Computed values

Formula; Space group; Case; Theory; Remark; Result
calcium yttrium selenide (Ca4YSe5); I4/mmm, no. 139; (100)-oriented surface, 8.2 Å film; HISS; doubtful: it includes the strain energy of another functional's geometry; surface energy 0.9 J/m²
indium vanadium oxide (In2V2O7); C2/m, no. 12; (110)-oriented surface, 5.1 Å film; hybrid DFT (HSE06); -; calculated band gap 0.0 eV
magnesium beryllium nickel oxide (Mg5BeNiO8); Immm, no. 71; -; DFT (PBEsol); -; volume 9 Å³ per atom
intermetallic Sr2Pt3NiAl4; C222, no. 21; -; r2SCAN+SOC; -; density of states within about 0.4 eV of the Fermi level 0.494 states/eV per atom
HfZrS3Te; P2/m; neutral Hf interstitial, 24-atom cell, from the pure elements; PET-OMat-S+D3(BJ) (machine-learned potential); -; formation energy -2.0 eV
HP-Bi2O3; -; Pd_Bi center (5-fold site), 6.25% Pd; MS1; -; "net spin moment of the cell 1.002 μB; largest spin moment on one atom 0.527 μB"
intermetallic Y4Rh3Pd; P4/mmm, no. 123; Ir_Rh center (site 3 of 3), 1 in 12; hybrid DFT (HSE06); -; substitution energy 0.1 eV
β-MoGe2; I4/mmm; Cd substituting for Ge, 25% Cd; hybrid DFT (HSE06); -; density of states within about 0.4 eV of the Fermi level 0.441 states/eV per atom
BaOsF6; R-3m; -; DFT (LDA); -; largest spin moment on one atom 1.535 μB
intermetallic Ti2NbAl3; Cmmm, no. 65; -; rev-vdW-DF2; -; density of states within about 0.4 eV of the Fermi level 0.710 states/eV per atom
Au2GeBi2(001) slab; P-1, no. 2; 9.0 Å film; DFT (PBEsol); -; "mean distance to the nearest neighbour 2.623 Å; distance between the film's outermost nuclei 7.071 Å; shortest distance between two atoms 2.473 Å"
niobium cobalt telluride (NbCoTe2); Cmce, no. 64; -; rVV10; -; formation energy -0.3 eV per atom
BaCuAlSi2; I-4m2; (100) surface, 8.7 Å film; DFT (r2SCAN); -; density of states within about 0.2 eV of the Fermi level 0.312 states/eV per atom
ZrIBr2; Amm2, no. 38; Se_I center, 1 in 8; rVV10; -; substitution energy -0.1 eV
Sc3Ru3Ge2Si(10-10) slab; P-62m, no. 189; 12.0 Å film; DFT (PBEsol); -; density of states within about 0.2 eV of the Fermi level 0.515 states/eV per atom
Sn4Ge3C; Cm, no. 8; -; DFT (PBEsol); -; density of states within about 0.4 eV of the Fermi level 0.146 states/eV per atom